Computed values

Within HSE, ScSi2NbO8 (space group I-4m2) (lattice parameters set to LuSi2NbO8 values) is found to have a computed minimum vertical band gap of 4.323 eV.